Computed values

Within r2SCAN+rVV10, the reaction W-O + NH3 → W-NH2 + H-O of one molecule with one W-O bond in non-crystalline WO₃ (prior to gas exposure, at one typical 1.93 Å bond between the W to be attacked (bound to 6 O) and the leaving O (bound to 2 W, bond angle 109°)) (remark: a learned potential made the glass; its cells are open ones, with large voids) is found to have a Bader charge on W at the site of attack of 3.07 e and a partial charge (Bader) on the leaving O of -1.04 e.